Sn2AsBr (Pmn2_1, #31) | GLLB-SC | hole mass (harmonic mean over directions): 0.315 m_e
BiSbSeTe$_2$ (#160) | GLLB-SC (remark: doubtful: the gap is so narrow that the bands may be inverted) | hole mass (harmonic mean over directions): 0.098 m_e
Zn$_3$CdSe$_2$STe (#25) | GLLB-SC | hole mass (harmonic mean over directions): 0.274 m_e
BiSbSe$_2$Te (#10) | PBEsol+D3(BJ) | hole mass (harmonic mean over directions): 0.116 m_e
Al$_4$Sb$_2$AsP (#111) | DFT (PBEsol) | hole mass (harmonic mean over directions): 0.210 m_e | shear modulus (Hill average): 34.79 GPa | Young's modulus (Hill average): 88.48 GPa | highest zone-centre vibration of the computed cell: 371.4 cm⁻¹ | energy of mixing from Al4As3P and Al4Sb3P in the P-43m structure: 18.78 meV/atom
Mg$_2$TiSiO$_6$ (#8) | WC | hole mass (harmonic mean over directions): 3.374 m_e | energy of mixing from MgSiO3 and MgTiO3 in the C2/m structure: 27.76 meV/atom
CdSnGe$_2$O$_7$ (#5) | DFT (PBE) | hole mass (harmonic mean over directions): 2.671 m_e
K$_2$PO$_3$F (#62) | LAK (remark: doubtful) | hole mass (harmonic mean over directions): 3.339 m_e
Zn$_2$SnSiN$_4$ (#7) | WC | hole mass (harmonic mean over directions): 0.521 m_e
K$_8$SnPbI$_{12}$ (#10) | DFT (PBEsol) | hole mass (harmonic mean over directions): 1.934 m_e | energy of mixing from K4PbI6 and K4SnI6 in the Pbam structure: 0.053 meV/atom
Ga3AlN4 (Cm) | DFT-LDA | hole mass (harmonic mean over directions): 0.564 m_e
otavite (CdCO$_3$) | DFT (PBEsol) | hole mass (harmonic mean over directions): 1.642 m_e | highest zone-centre vibration of the computed cell: 1389 cm⁻¹
Al$_2$PAs (#160) | r2SCAN meta-GGA | hole mass (harmonic mean over directions): 0.307 m_e
Al$_8$P$_4$Sb$_3$As (#160) | DFT (PBEsol) | hole mass (harmonic mean over directions): 0.234 m_e | energy of mixing from Al2PAs and Al2PSb in the R3m structure: 8.111 meV/atom
HfZrGe2O8 (P422) | DFT-LDA (remark: doubtful) | hole mass (harmonic mean over directions): 3.848 m_e
SnPtS2Se2 (P2/m), sheet, 1 layer | PBE+D3(BJ) | hole mass (harmonic mean over directions): 0.517 m_e
PAsO4 (Pnma), sheet, 1 layer | GLLB-SC (remark: doubtful) | hole mass (harmonic mean over directions): 5.085 m_e
Hf$_4$ZrSe$_{10}$ (#12), sheet, 2 layers thick | DFT-LDA | hole mass (harmonic mean over directions): 0.158 m_e
InS (#12), sheet, 5 layers thick | PBE+D3(BJ) | hole mass (harmonic mean over directions): 0.801 m_e
HfSnS4 (Imma) | GLLB-SC (remark: doubtful) | hole mass (harmonic mean over directions): 0.507 m_e
Ga2AlP2As (P3m1) | DFT (PBEsol) | hole mass (harmonic mean over directions): 0.224 m_e | shear modulus (Hill average): 47.44 GPa | Young's modulus (Hill average): 118.8 GPa | elastic constant C11: 151.3 GPa | elastic constant C12: 47.98 GPa
Sc$_3$AlIn$_2$N$_6$ (#12) | vdW-DF-cx | hole mass (harmonic mean over directions): 0.695 m_e
Ti$_2$GeO$_6$ (#5) | DFT-LDA (remark: doubtful) | hole mass (harmonic mean over directions): 2.681 m_e
Ba$_2$MnO$_3$ (#15) | DFT (PBE) (remark: not the ground state; doubtful) | hole mass (harmonic mean over directions): 3.828 m_e